{"compound": "TiGa3", "system": "(100) film, about 8 Å thick", "method": "PBEsol", "DOS near E_F (about ±0.2 eV) [states/eV per atom]": 0.725}
{"compound": "BaMn₂P₂", "space_group": "I4/mmm", "system": "(101) slab, 3.6 Å thin film", "method": "PBE", "total magnetic moment per atom [μB/atom]": 1.24}
{"compound": "In₂GaN₃", "space_group": "I4̄m2", "system": "(100) slab, 6.9 Å thin film", "method": "HSEsol", "calculated minimum direct energy gap [eV]": 1.418}
{"compound": "bcc Fe", "space_group": "Im-3m", "system": "(001) surface, 4.3 Å film", "method": "PBE", "total magnetic moment per atom [μB/atom]": 2.81}
{"compound": "ordered Sc₀.₈Al₀.₂N", "space_group": "C2/m", "system": "(100) slab, 18.0 Å thin film", "method": "optB86b-vdW", "calculated electronic band gap [eV]": 0.00}
{"compound": "hcp titanium", "system": "Mg(Ti), 6.25% Mg-doped", "method": "r2SCAN+rVV10", "DOS near E_F (about ±0.4 eV) [states/eV per atom]": 1.088}
{"compound": "MgZnO2", "space_group": "C2/m", "experimental value": "Mg0.5Zn0.5O (alloy): band gap 4.5 eV (film)", "method": "HSE06", "calculated electronic band gap [eV]": 4.06}
{"compound": "alpha-germanium(II) selenide", "system": "isolated sheet, 2 ML", "method": "r2SCAN+rVV10", "effective mass of electrons [mₑ]": 0.18}
{"compound": "Al3Ag", "space_group": "Pm-3m", "method": "r²SCAN", "remark": "doubtful: it includes the strain energy of another functional's geometry", "ΔH_mix from the Fm3̄m end members Al and Ag [meV per atom]": 70.44}
{"compound": "BaCaZnN₂", "space_group": "Cmcm", "method": "r²SCAN", "average volume per atom [A^3/atom]": 19.5}
{"compound": "ZrSnH₃", "space_group": "Cmcm", "method": "TPSS", "DOS near E_F (about ±0.4 eV) [states/eV per atom]": 0.196}
{"compound": "ordered W₀.₂₅Mo₀.₇₅Te₂", "space_group": "P6̄m2", "system": "vanadium incorporated on the Mo sublattice (site 2 of 2), sublattice concentration 1/9", "method": "rev-vdW-DF2", "remark": "doubtful: the moment doesn't fit the electron count, so bands are partly filled on this k-mesh", "net spin magnetization integrated over the cell [Bohr magnetons]": 0.542, "largest single-site spin moment (m_max) [Bohr magnetons]": 0.239}
{"compound": "GaAlO₃", "space_group": "R3̄", "method": "PBE", "heat of formation [eV per atom]": -2.38}
{"compound": "ordered Ba₀.₅Sr₀.₅ZrO₃", "space_group": "I4̄2m", "method": "PBE", "remark": "doubtful", "direction-averaged hole mass m_h (harmonic mean) [mₑ]": 1.961}
{"compound": "wurtzite copper monochloride", "space_group": "P6₃mc", "system": "(101̄0) slab, 6.6 Å thin film", "method": "PBEsol", "remark": "doubtful: it includes the strain energy of another functional's geometry", "γ_surf [J/m²]": 0.08}
{"compound": "HfZrCN", "space_group": "R3m", "system": "(112̄0) slab, 6.5 Å thin film", "method": "PBEsol", "electron work function [eV]": 3.42}
{"compound": "NbPt2Si3", "space_group": "Pmc21", "system": "Zn substituting for Si (next to 1 Nb, 5 Pt and 2 Si), 1 in 12", "method": "PBEsol", "ΔE_sub [eV]": 1.25}
{"compound": "Mo2S2SeTe", "space_group": "Pm", "system": "sheet, 1 layer", "method": "PBE+D3(BJ)", "remark": "doubtful", "effective mass of electrons [mₑ]": 1.12}
{"compound": "Bi₃SbTe₆", "space_group": "Pm", "system": "isolated sheet, number of layers: 1", "method": "PET-MAD-S 1.6+D3(BJ) (machine-learned potential)", "heat of formation [eV per atom]": -0.19}
{"compound": "Hf3ZrO8", "space_group": "I-42m", "system": "neutral O vacancy (4-fold site), 24-atom cell, from the pure elements", "method": "PBEsol", "E_form [eV]": 6.22}
{"compound": "ordered Cd₀.₅Hg₀.₅Te", "space_group": "Cm", "method": "r²SCAN", "average volume per atom [A^3/atom]": 35.4}
{"compound": "ordered Si₁.₅Ge₀.₅C", "space_group": "Imm2", "method": "PET-OMAD-S (machine-learned potential)", "average volume per atom [A^3/atom]": 13.1}
{"compound": "V₂N₃", "space_group": "P3̄m1", "system": "(101̄0) slab, 7.2 Å thin film", "method": "r²SCAN", "electron work function [eV]": 3.75}
{"compound": "HfSe2", "system": "neutral Hf vacancy in a sheet, under +1% of biaxial strain in its plane, 36-atom cell, Hf-rich", "method": "PBEsol", "remark": "doubtful", "E_form [eV]": 7.32}
{"compound": "face-centered cubic copper", "system": "neutral V(Cu), supercell of 27 atoms", "method": "PBE", "average outward displacement of the defect's nearest neighbors [Å]": -0.026, "maximum change in position of a host atom [Å]": 0.026}
{"compound": "alpha-LiH₂N", "space_group": "I4̄", "system": "neutral Hᵢ, supercell of 64 atoms", "method": "PBEsol", "maximum change in position of a host atom [Å]": 0.719}
{"compound": "Si₂CGe", "space_group": "P4̄m2", "method": "PBEsol", "a [Å]": 3.424, "cell length c [Å]": 5.080}
{"compound": "Cd2HgS2Te", "space_group": "P3m1", "system": "(11-20) surface, 6.4 Å film", "method": "PW91", "calculated electronic band gap [eV]": 1.35}
{"compound": "FePt (iron platinum)", "space_group": "R3̄m", "experimental value": "FePt (chemically ordered): ordered moment 2.8 μB (for Fe, neutron diffraction)", "method": "WC", "DOS near E_F (about ±0.2 eV) [states/eV per atom]": 0.767, "Fermi velocity averaged over the Fermi surface [10⁵ m/s]": 4.411, "spin polarisation near the Fermi level [%]": -53.49, "largest single-site spin moment (m_max) [Bohr magnetons]": 2.876}
{"compound": "ThIrGa", "space_group": "P31m", "system": "Ru(Ir) (next to 3 Ga and 6 Th), sublattice concentration 1/9", "method": "PET-OMat-S (machine-learned potential)", "ΔE_sub [eV]": 0.89}
{"compound": "LaVGe₃", "space_group": "P6₃/mmc", "system": "Ba(La), sublattice concentration 1/6", "method": "WC", "DOS near E_F (about ±0.4 eV) [states/eV per atom]": 0.467}
{"compound": "Ta₂O₅ (ditantalum pentoxide)", "system": "thin (010)-oriented layer, roughly 13 angstroms thick", "method": "PBEsol", "ionization potential [eV]": 5.62}